compound & symmetry & case & method & remark & ω$_{max}$(Γ) [cm-1] \\
\hline
Zn$_3$Be$_3$Se$_5$Te & P3m1, trigonal & - & PET-OMAD-S (machine-learned potential) & without LO-TO splitting & 544 \\
YCuOTe & P4/nmm, tetragonal & - & PET-OMAD-S (machine-learned potential) & without LO-TO splitting & 482 \\
Ag$_2$HgGeTe$_4$ & I-4, tetragonal & biaxial ε$_∥$ = +1.5%, (001) plane & r2SCAN meta-GGA & without LO-TO splitting & 206 \\
Ir2Au & I4/mmm & - & DFT (PBEsol) & without LO-TO splitting & 197 \\
RbLiPtF6 & P312 & - & DFT (PBEsol) & without LO-TO splitting & 582 \\
Zr$_2$Co$_2$Cu & Immm, orthorhombic & - & PET-OMat-S (machine-learned potential) & without LO-TO splitting & 255 \\
Li$_2$CaSiS$_4$ & I-42m, tetragonal & - & PET-MAD-S 1.6 (machine-learned potential) & without LO-TO splitting & 516 \\
ordered LuI$_{0.5}$Cl$_{0.5}$Br$_2$ & P1, triclinic & - & rVV10 & without LO-TO splitting & 232 \\
Cu$_2$ZnPbS$_4$ & I-42m, tetragonal & - & DFT (PBEsol) & without LO-TO splitting & 316 \\
CrAs$_2$ (chromium diarsenide) & P6$_3$/mmc, hexagonal & - & r2SCAN meta-GGA & without LO-TO splitting & 398 \\
ordered TlAuSe$_{1.5}$S$_{0.5}$ & Amm2, orthorhombic & - & MACE-MPA-0 (machine-learned potential) & without LO-TO splitting & 291 \\
ordered In$_{0.25}$Ga$_{0.75}$P$_{0.5}$As$_{0.5}$ & Pm, monoclinic & using the InGa$_3$P$_2$Sb$_2$ cell parameters & PET-OMat-S (machine-learned potential) & without LO-TO splitting & 280 \\